Crystal	Case	Theory	Remark	Result
antipolar o-HfO2 (011) film (Pbca, freestanding, 7 cation layers thick)	indexed on a 10.0 × 5.2 × 5.0 Å cell, bare	one-shot HSE06 on r2SCAN+rVV10 orbitals and geometries	not checked against measurements; the k-mesh can miss a band edge	electron affinity (from the bulk band edge, mean of both faces) 1.73 eV
slab model of the tetragonal Hf0.5Zr0.5O2 (001) surface (P42/nmc, free-standing, 6 cation layers)	indexed on a 3.6 × 3.6 × 5.2 Å cell, Hf and Zr in alternate planes, 1×2 cell, bare	r2SCAN+rVV10	not checked against measurements; it may have no barrier to the lower form; only metastable; the k-mesh can miss a band edge	electron affinity (from the bulk band edge, mean of both faces) 3.41 eV
slab model of the orthorhombic Pca21 ZrO2 (011) surface (free-standing, 8 cation layers)	polar axis c, with 3 × (O replaced by NH) on each face per 38 Å² cell	one-shot HSE06 on r2SCAN+rVV10 orbitals and geometries	not checked against measurements; it may have no barrier to the lower form; sensitive to the arrangement of H; only metastable; the k-mesh can miss a band edge	electron affinity (from the bulk band edge, polarization's positive face) 0.18 eV; electron affinity (from the bulk band edge, polarization's negative face) 1.20 eV